At the the Boltzmann equation for a metal (on r²SCAN's electron-phonon coupling, with PBEsol's spin-orbit correction) level, Al5IrCo3Fe4Si3 (R3m, no. 160) (spin-orbit: if heavy) shows a phonon-limited resistivity at 300 K in r2SCAN, with any correction for spin-orbit coupling of 3.32 μΩ cm, a phonon-limited resistivity at 300 K along the best direction in r2SCAN, with any correction for spin-orbit coupling of 3.32 μΩ cm, a ratio of the highest to the lowest resistivity by direction in r2SCAN, with any correction for spin-orbit coupling of 1.01, a mean free path of electrons at 300 K in r2SCAN, with any correction for spin-orbit coupling of 81.7 nm, a Drude lifetime of the electrons at 300 K in r2SCAN, with any correction for spin-orbit coupling of 115.4 fs and a resistivity at 300 K of a square wire 8 nm wide in r2SCAN, with any correction for spin-orbit coupling of 31.9 μΩ cm.
At the the Boltzmann equation for a metal (on r²SCAN's electron-phonon coupling, with PBEsol's spin-orbit correction) level, TcW2Ti (F-43m, no. 216) (spin-orbit: if heavy) shows a phonon-limited resistivity at 300 K in r2SCAN, with any correction for spin-orbit coupling of 7.36 μΩ cm, a phonon-limited resistivity at 300 K along the best direction in r2SCAN, with any correction for spin-orbit coupling of 7.36 μΩ cm, a ratio of the highest to the lowest resistivity by direction in r2SCAN, with any correction for spin-orbit coupling of 1.00, a mean free path of electrons at 300 K in r2SCAN, with any correction for spin-orbit coupling of 15.5 nm, a Drude lifetime of the electrons at 300 K in r2SCAN, with any correction for spin-orbit coupling of 19.0 fs and a resistivity at 300 K of a square wire 8 nm wide in r2SCAN, with any correction for spin-orbit coupling of 22.6 μΩ cm.
At the the Boltzmann equation for a metal (on r²SCAN's electron-phonon coupling, with PBEsol's spin-orbit correction) level, GaLu2Si (Amm2, no. 38) (spin-orbit: if heavy) shows a phonon-limited resistivity at 300 K in r2SCAN, with any correction for spin-orbit coupling of 26.65 μΩ cm, a phonon-limited resistivity at 300 K along the best direction of 13.88 μΩ cm, a ratio of the highest to the lowest resistivity by direction of 5.80, a mean free path of electrons at 300 K in r2SCAN, with any correction for spin-orbit coupling of 6.8 nm, a Drude lifetime of the electrons at 300 K in r2SCAN, with any correction for spin-orbit coupling of 12.5 fs and a resistivity at 300 K of a square wire 8 nm wide in r2SCAN, with any correction for spin-orbit coupling of 19.1 μΩ cm.
According to phonons alone in r²SCAN, at 300 K, GaPdLi (P3m1, no. 156) (spin-orbit: if heavy) has a phonon-limited resistivity at 300 K in r2SCAN, with any correction for spin-orbit coupling of 21.98 μΩ cm and a mean free path of electrons at 300 K in r2SCAN, with any correction for spin-orbit coupling of 6.3 nm.
At the phonons alone in r²SCAN, at 300 K level, Ba3Nb4O12 (Im-3m) (spin-orbit: if heavy) shows a phonon-limited resistivity at 300 K in r2SCAN, with any correction for spin-orbit coupling of 18.99 μΩ cm and a mean free path of electrons at 300 K in r2SCAN, with any correction for spin-orbit coupling of 12.5 nm.
According to phonons alone in r²SCAN, at 300 K, VNbTiB6 (P-6m2, no. 187) (spin-orbit: if heavy) has a phonon-limited resistivity at 300 K in r2SCAN, with any correction for spin-orbit coupling of 9.26 μΩ cm and a mean free path of electrons at 300 K in r2SCAN, with any correction for spin-orbit coupling of 10.3 nm.
At the phonons alone in r²SCAN, at 300 K level, L10 PdZn (P4/mmm) (spin-orbit: if heavy) shows a phonon-limited resistivity at 300 K in r2SCAN, with any correction for spin-orbit coupling of 3.89 μΩ cm and a mean free path of electrons at 300 K in r2SCAN, with any correction for spin-orbit coupling of 30.9 nm.
At the phonons alone in r²SCAN, at 300 K level, MoP (P-6m2, no. 187) (spin-orbit: if heavy) shows a phonon-limited resistivity at 300 K in r2SCAN, with any correction for spin-orbit coupling of 11.12 μΩ cm and a mean free path of electrons at 300 K in r2SCAN, with any correction for spin-orbit coupling of 10.7 nm.
According to phonons alone in r²SCAN, at 300 K, Zr2AsP (P63/mmc, no. 194) (spin-orbit: if heavy) has a phonon-limited resistivity at 300 K in r2SCAN, with any correction for spin-orbit coupling of 26.16 μΩ cm and a mean free path of electrons at 300 K in r2SCAN, with any correction for spin-orbit coupling of 11.9 nm.
According to phonons alone in r²SCAN, at 300 K, Ti2ScB2N2 (R-3m, no. 166) (spin-orbit: if heavy) has a phonon-limited resistivity at 300 K in r2SCAN, with any correction for spin-orbit coupling of 21.47 μΩ cm and a mean free path of electrons at 300 K in r2SCAN, with any correction for spin-orbit coupling of 10.3 nm.
According to phonons alone in r²SCAN, at 300 K, AlCrB (Cmcm, no. 63) (spin-orbit: if heavy) has a phonon-limited resistivity at 300 K in r2SCAN, with any correction for spin-orbit coupling of 29.50 μΩ cm and a mean free path of electrons at 300 K in r2SCAN, with any correction for spin-orbit coupling of 12.6 nm.
At the phonons alone in r²SCAN, at 300 K level, Zn4Pd3 (Immm, no. 71) (spin-orbit: if heavy) shows a phonon-limited resistivity at 300 K in r2SCAN, with any correction for spin-orbit coupling of 6.53 μΩ cm and a mean free path of electrons at 300 K in r2SCAN, with any correction for spin-orbit coupling of 18.8 nm.
According to phonons alone in r²SCAN, at 300 K, Sc2TcAl (Fm-3m) (spin-orbit: if heavy) has a phonon-limited resistivity at 300 K in r2SCAN, with any correction for spin-orbit coupling of 14.91 μΩ cm and a mean free path of electrons at 300 K in r2SCAN, with any correction for spin-orbit coupling of 8.4 nm.
At the phonons alone in r²SCAN, at 300 K level, Sr9O7 (P-6m2, no. 187) (spin-orbit: if heavy) shows a phonon-limited resistivity at 300 K in r2SCAN, with any correction for spin-orbit coupling of 67.55 μΩ cm and a mean free path of electrons at 300 K in r2SCAN, with any correction for spin-orbit coupling of 13.7 nm.
At the phonons alone in r²SCAN, at 300 K level, GaYH (Cmcm, no. 63) (spin-orbit: if heavy) shows a phonon-limited resistivity at 300 K in r2SCAN, with any correction for spin-orbit coupling of 28.92 μΩ cm and a mean free path of electrons at 300 K in r2SCAN, with any correction for spin-orbit coupling of 6.1 nm.
According to phonons alone in r²SCAN, at 300 K, Rh4Ru7Li (P3m1, no. 156) (spin-orbit: if heavy) has a phonon-limited resistivity at 300 K in r2SCAN, with any correction for spin-orbit coupling of 13.20 μΩ cm and a mean free path of electrons at 300 K in r2SCAN, with any correction for spin-orbit coupling of 5.3 nm.
At the phonons alone in r²SCAN, at 300 K level, AlCu3 (I4/mmm, no. 139) (spin-orbit: if heavy) shows a phonon-limited resistivity at 300 K in r2SCAN, with any correction for spin-orbit coupling of 4.31 μΩ cm and a mean free path of electrons at 300 K in r2SCAN, with any correction for spin-orbit coupling of 17.9 nm.
According to phonons alone in r²SCAN, at 300 K, Ti9Si7 (I-42m) (spin-orbit: if heavy) has a phonon-limited resistivity at 300 K in r2SCAN, with any correction for spin-orbit coupling of 57.10 μΩ cm and a mean free path of electrons at 300 K in r2SCAN, with any correction for spin-orbit coupling of 5.8 nm.